Formula; Case; Functional; Remark; Result
wet-chemical oxidation of the Si-H bond of SiF3-H by H2O2 with added NH3 in aqueous solution; 3 further explicit waters, etchant at 1 mol/L, its parts already together, an alternative to the lowest path found, multistep oxidation; LC-ωPBE-D3(BJ)/SMD//B3LYP-D4; "this method missed its lab check; rough, as a constrained structure stands in for a saddle"; Gibbs energy barrier at 25 °C (largest rise from the reactants or any minimum reached first) 111.2 kJ/mol
InGaZnO4 in the R3m structure with 11.1% Re occupancy of the Zn positions (dopant density 1.4×10²¹ cm⁻³); crystal with Ga and Zn in separate layers, periodic array of neutral dopants, at the undoped r2SCAN lattice, site symmetry 1, no spin-orbit coupling; TASK on r²SCAN geometries; "not checked against measurements; another form is close in energy, and other methods may prefer it"; "calculated mean energy of the fourth-lowest majority-spin impurity band in the gap (above the valence band edge) 2.19 eV; calculated bottom of the fourth-lowest majority-spin impurity band in the gap (above the valence band edge) 2.13 eV; calculated top of the fourth-lowest majority-spin impurity band in the gap (above the valence band edge) 2.24 eV; filling of the fourth-lowest majority-spin impurity band in the gap 100 %; share on Re of the fourth-lowest majority-spin impurity band in the gap 64 %; share on Re's neighbors of the fourth-lowest majority-spin impurity band in the gap 25 %"
clean (0001)-oriented α-Al2O3 surface; O atom (bonded to W, and to Al of the surface) of intact adsorbed WOCl4, coverage 0.73 per nm²; HSE06 ΔSCF on r²SCAN+rVV10 geometries; "not checked against measurements; partly dissociated, with a bond stretched by over 18%; at best metastable, as a reacted form is lower; a bond of the surface opens; less sure, as electrons probably drifted into a level that the hole pulls down"; core-level O 1s binding-energy shift (relative to O bonded to W in gaseous WOCl4) -1.33 eV
4H-SiC; Mg(Si)-Sc(Si), 4H polytype, charge +1, spin 2, on the hexagonal site of Si and the quasi-cubic site of Si, about Cs symmetry, nucleus: C with 3 Si at 1.85 to 1.86 Å and 1 Mg at 2.15 Å, 6.63 Å from the atom with the most spin; DFT-HSE06; the ground state is unsure; "principal ¹³C hyperfine value (smallest in size) 0.96 MHz; principal ¹³C hyperfine value (middle in size) 1.37 MHz; principal ¹³C hyperfine value (largest in size) 30.4 MHz; core-polarization part of the isotropic ¹³C hyperfine coupling -11.9 MHz"
amorphous Ru50Zr50 with one Zr atom replaced by Bi; mean over sites; DFT-r2SCAN; "not checked against measurements; a learned potential made the glass; only 1 site gave a value; sites were chosen for an easy hop of the host's atom"; "binding energy to a neighbouring Zr vacancy (positive if they attract) 0.35 eV; barrier to hop into a neighbouring Zr vacancy 0.24 eV"
second transition state for Si–O bond cleavage in SiF3-OSi(OH)3 (SiO2 cluster model) by HF in aqueous solution; "2 further explicit waters, etchant at 1 mol/L, associative path; at this point: Si-O forms and H transfer"; B3LYP-D4/C-PCM; -; "Si-O distance (bond to the leaving group) 1.724 Å; magnitude of the imaginary frequency 75 cm-1; Si-O distance (forming bond) 3.005 Å; angle between the forming bond and the bond to the leaving group 74 degrees"
thermal ALD of Ru on Ru(10-15) from Ru(PhEt)(chd), then HCOOH; doses: 10 Pa for 2 s then 100 Pa for 10 s, with 5 s purges, PhEt: ethylbenzene, chd: 1,3-cyclohexadiene; a mean-field microkinetic model on rev-vdW-DF2 (worse than guessing on published processes); "this model missed its lab check; every site acts as a step edge in the model; the precursor already loosens a ligand as it lands; the model has no sink for the precursor's carbon, so any that stays limits growth; no sign that the precursor is stable; rests on which adsorbates are assumed to crowd each other; the precursor may go on decomposing, so the real window may end far lower; by-products leave only because the model's crowding weakens their binding; the window has gaps; near this end, growth that counts as self-limited may still rise with the dose"; highest temperature of the ALD window (scanned from 50 to 400 °C) 275 °C
clean Ir(111) surface; band of the Mo-Cl stretch of Cl bonded to Mo (one mode per cell) at the reacting site after the step MoOCl4 → MoOCl3* + Cl*, 1.0 nm² cell; rev-vdW-DF2; "not checked against measurements; the product may have lower forms"; infrared intensity (per cell, field normal to the surface) 15 km/mol
isolated In atom adsorbed on the basal plane of single-layer 1T-HfS2; -; HSE06//r²SCAN+rVV10; "the same calculation in r2SCAN+rVV10 missed its lab check on barriers; the program warned about an electronic state; may depend on the cell and k-mesh"; hopping diffusion barrier in the easiest direction 0.091 eV
monoclinic HfO2; Si(Hf)-Si(Hf), charge -1, spin 1/2, about C1 symmetry, nucleus: Si with 3 O at 1.67 to 1.70 Å, part of the defect and with the most spin; PBEsol on HSE06 geometries; this charge is never the stable one; net spin on the atom (in its Voronoi cell) 0.562 electrons
GaN; Li(Ga)-Mg(Ga), net spin 2 μB at charge +1 and 1 μB at charge 0; DD-r²SCAN; "the same atoms are lower as another defect; such values missed their lab check"; "effective phonon energy (charge +1, along the +1/0 configuration coordinate) 38 meV; relaxation energy (charge 0, from the geometry of charge +1) 1.07 eV; Huang Rhys factor (charge 0, from the geometry of charge +1) 23; effective phonon energy (charge 0, along the +1/0 configuration coordinate) 42 meV; emission width at 0 K (electron capture at charge +1) 0.52 eV"
partially F-terminated AlN(0001) (three F to every four top Al atoms); "surface Al atom (bonded to 3 N, and to C of the adsorbate; 1.6 Å below the adsorbate-free surface's top heavy atom) beside reacted GaMe3 (split into C2H6Ga (on Al and F) and CH3 (on Al)), coverage 1.00 per nm²"; r²SCAN on r²SCAN+rVV10 geometries; "the slab has an unscreened polarization field; other products may be lower"; "Bader charge of Al (ground state) 2.35 e; Bader charge of Al (with the core hole, counting its charge) 2.54 e"